DFT results

| Crystal | System | Method | Remark | Stable charge state across the a-InGaZn4O7 band gap [e] |
|---|---|---|---|---|
| near-interface Si_Al in an a-Al2O3/a-InGaZn4O7 stack | z = 5.2 Å into a-Al2O3 (z = 0 at interface 1), bonding neighbors: 4 O | HSE06 | one site in one model; shallow levels aren't counted | 1 |
| C on O's site near the interface of amorphous HfO2 on amorphous InGaZn4O7 | 0.2 Å into the amorphous HfO2 from interface 1 | r2SCAN | one site in one model; shallow levels aren't counted; includes a wider rearrangement of the stack; its depth differs with its charge | 6 |